Calculated properties

We ran r²SCAN+rVV10 on Cr2CN (No. 123) and found that its density of states within about 0.4 eV of the Fermi level is 0.480 states/eV per atom and its largest spin moment on one atom is 2.511 μB. When HfZrTi2Te8 (P2/m) is calculated with PBE+D3(BJ) (remark: doubtful), the density of states within about 0.4 eV of the Fermi level is 0.395 states/eV per atom. When Ga4Al3N4Sb3 (No. 8) is calculated with r²SCAN, the density of states within about 0.4 eV of the Fermi level is 0.156 states/eV per atom. We ran GFN1-xTB (tight binding) on Mo3ReS6Se2 (No. 8) (biaxially strained by -2.25% in the (100) plane) and found that its density of states within about 0.4 eV of the Fermi level is 0.245 states/eV per atom. We ran GGA-PBE on MnFeNi2 (No. 47) and found that its density of states within about 0.4 eV of the Fermi level is 0.941 states/eV per atom and its largest spin moment on one atom is 2.882 μB. We ran r²SCAN+rVV10 on CoWP (Pnma) (remark: doubtful: the average over energy may be far from the value at the Fermi level itself, and can even change the other way) and found that its density of states within about 0.4 eV of the Fermi level is 0.582 states/eV per atom. When Ga4Al2N3P3 (No. 8) (biaxially strained by -4.5% in the (100) plane) is calculated with GGA-PBE, the density of states within about 0.4 eV of the Fermi level is 0.040 states/eV per atom. We ran GGA-PBEsol on Nb6Zn7 (No. 166) (biaxially strained by -4.5% in the (0001) plane) and found that its density of states within about 0.4 eV of the Fermi level is 0.618 states/eV per atom.